First-principles data

YGe3 (C2/c), Hf substituting for Y, 1 in 8
functional: PBEsol
ΔE_sub: 0.71 eV

AsGe2SbTe5 (P3m1), indium dopant on a germanium site (In(Ge)) (site 2 of 2), 1/8 substitution
functional: LDA
remark: doubtful
ΔE_sub: -0.48 eV

TiSn3S8 (R-3m), P substituting for S (next to 2 Sn and 1 Ti), 1 in 16
functional: LDA
remark: doubtful: it includes the strain energy of another functional's geometry
ΔE_sub: 2.26 eV

Hg3SeTe2 (I-4m2), iodine dopant on a selenium site (I(Se)), 1/5 substitution
functional: PET-OMat-S (machine-learned potential)
ΔE_sub: -0.38 eV

rock-salt SnP (Fm-3m), Sb substituting for Sn, 1 in 16
functional: PBEsol
remark: doubtful
ΔE_sub: 0.25 eV

C2SiV (P3m1), gallium dopant on a silicon site (Ga(Si)) (site 2 of 2), 1/8 substitution
functional: r2SCAN+SOC
remark: doubtful: it includes the strain energy of another functional's geometry
ΔE_sub: 1.39 eV

Bi2Sb2SeTe5, Ge substituting for Sb in a sheet, 1 in 4
functional: PBEsol
remark: doubtful
ΔE_sub: 0.62 eV

beta-Si3N4 (P63/m), Sb substituting for Si, 1 in 12
functional: r²SCAN
remark: doubtful: it includes the strain energy of another functional's geometry
ΔE_sub: 7.41 eV